DFT results

We ran DFT (r2SCAN) on an In atom (neighbours O at 2.09, 2.16, 2.19 and 2.27 Å; H at 1.79 Å; nearest metal Ga at 2.99 Å; 1.79 Å from the defect) at an O vacancy holding two H (charge 0; as two H on metals; the missing O was bonded to 2 In, 1 Ga and 1 Zn; nearest metals In at 2.0 Å, Ga at 2.3 Å, In at 2.5 Å, Zn at 2.5 Å and Zn at 3.4 Å) in InGaZnO4 in a low-density amorphous state at 4.75 g/cm³ (remark: not checked against measurements; a learned potential made the glass; with the core hole its sign may differ) and found that its initial-state indium 1s core-electron binding energy minus its mean value in the film without defects is 0.44 eV and its ΔEB(In 1s, initial state) with respect to the same site in the defect-free cell is 0.09 eV.